SnGe4C [P3m1, #156] by LDA -> density of states within about 0.4 eV of the Fermi level 0.147 states/eV per atom
Mg2SnS3 [P-3m1, #164], (10-10)-oriented surface, thickness t = 9.8 Å by HSE06@PBE -> calculated smallest direct gap 1.600 eV
MgCd2Se3 [P63mc, #186], (10-10)-oriented surface, thickness t = 3.8 Å by revPBE -> ionization energy 5.59 eV
CoNiB2 [Amm2, #38], (010)-oriented surface, thickness t = 8.6 Å by PBE (remark: doubtful: it includes the strain energy of another functional's geometry) -> surface energy 2.81 J/m2
Sn2GeSe6 [P-31m, #162] by PBE+D3(BJ) -> lattice constant a 6.519 Å, lattice constant c 6.017 Å, density 5.877 g/cm³, mean distance to the nearest neighbour 2.626 Å, mean spacing of the layers 6.017 Å
InGa2B2P5 [I-4m2, #119], (100)-oriented surface, thickness t = 5.4 Å by LAK (remark: doubtful: it includes the strain energy of another functional's geometry) -> surface energy 0.90 J/m2
W3MoO12 [P4], As substituting for O (site 6 of 6), 1 in 24 by PBEsol (remark: doubtful: the moment doesn't fit the electron count, so bands are partly filled on this k-mesh) -> net spin moment of the cell 1.461 μB, largest spin moment on one atom 0.687 μB
ordered CdSe0.5S0.5 [Pmn21, #31], (100)-oriented surface, thickness t = 6.4 Å by AM05 -> surface energy 0.40 J/m2
ordered Hf0.5Ti0.5O2 [P2/c, #13] by PBEsol -> volume 12.6 Å³/atom
alpha-LiIO3, neutral F interstitial (F_{i}), 30-atom cell, chemical potentials of the pure elements by PBE -> defect formation energy 0.31 eV
Ag, (0001)-oriented film, ~7 Å thick, outermost Ag replaced by In by PBE -> work function 3.65 eV
Ru4Co2Cu2Al7 [Cm, #8] by PBEsol -> energy of formation -0.32 eV/atom
HfZr2TiSe8 [P2/m, #10], freestanding sheet, 2 monolayers by r²SCAN+D3(BJ) -> calculated band gap 0.38 eV
InGaO3 [R32, #155] by LDA (remark: doubtful) -> hole mass (harmonic mean over directions) 2.088 m_e
Gd2ThFe9 [R3m, #160] by PBEsol+U -> density of states within about 0.4 eV of the Fermi level 1.166 states/eV per atom, spin polarisation near the Fermi level -23.97 %, largest spin moment on one atom 6.792 μB
Sr2ZnTeO6 [Fm-3m] by PBEsol -> Poisson's ratio (Hill average) 0.279, longitudinal speed of sound in a polycrystal 6.219 km/s, transverse speed of sound in a polycrystal 3.441 km/s, elastic Debye temperature 492.2 K
ordered Ge0.5Si0.5O2 [P21, #4], (100)-oriented surface, thickness t = 4.3 Å by r2SCAN -> electron affinity 3.74 eV
CeCuBi [F-43m, #216] by PBE -> lattice constant a 6.759 Å, density 8.876 g/cm³, mean distance to the nearest neighbour 2.927 Å, shortest distance between two atoms 2.927 Å
ordered Hf0.75Ti0.25S2 [P2/m, #10] by PET-MAD-S 1.6+D3(BJ) (machine-learned potential) -> shear modulus (Hill average) 25.26 GPa, Young's modulus (Hill average) 62.27 GPa, Poisson's ratio (Hill average) 0.233
SnGeSi2O8 [Pm, #6], Al-for-Si substitution (Al_{Si}) (site 1 of 2), Al doping level: 25% by r2SCAN -> calculated widest gap near the Fermi level 3.161 eV, calculated gap between filled and empty levels 0.000 eV
TiCrN2 [P4/mmm, #123], (110)-oriented surface, thickness t = 6.3 Å by PBE -> density of states within about 0.2 eV of the Fermi level 0.343 states/eV per atom, spin polarisation near the Fermi level 25.05 %, largest spin moment on one atom 2.521 μB
ordered Si0.5Sn0.5 [Cm, #8], Bi-for-Si substitution (Bi_{Si}) (site 3 of 5), 1 out of 15 by r2SCAN -> density of states within about 0.4 eV of the Fermi level 0.174 states/eV per atom
InGa2AlO6 [R3], neutral Ga-on-Al antisite, 40-atom cell by HSE06@PBE -> calculated widest gap near the Fermi level 3.931 eV, calculated gap between filled and empty levels 3.931 eV
Nb3WS5Te3 [Cm, #8] by LDA (remark: doubtful) -> density of states within about 0.4 eV of the Fermi level 0.580 states/eV per atom
CrTaO4 [Cmmm] by PBE -> density of states within about 0.2 eV of the Fermi level 0.103 states/eV per atom, spin polarisation near the Fermi level 99.16 %, largest spin moment on one atom 2.732 μB
orthorhombic MoO3 by PBE (remark: doubtful: it includes the strain energy of another functional's geometry) -> energy of formation -1.90 eV/atom; vs experiment: formation enthalpy = -745 kJ/mol (orthorhombic, 298 K)
ordered W0.75Mo0.25N [Pmn21, #31] by PET-OMat-S (machine-learned potential) -> volume 10.3 Å³/atom
Cd2PI [P3m1], (11-20) surface, 4.3 Å film by revTPSS -> ionization energy 5.67 eV
ordered InP0.8As0.2 [Imm2, #44] by PBE -> calculated smallest direct gap 0.225 eV
YSc2InN4 [C2/m, #12], (010)-oriented surface, thickness t = 4.9 Å by PBEsol -> work function 3.92 eV
RuCuAl4 [R-3m, #166], (11-20)-oriented surface, thickness t = 4.1 Å by PBEsol -> density of states within about 0.2 eV of the Fermi level 0.750 states/eV per atom
SnSi3Ge4 [P1], Bi substituting for Ge (site 1 of 4), 1 in 16 by vdW-DF-cx -> calculated gap between filled and empty levels 0.000 eV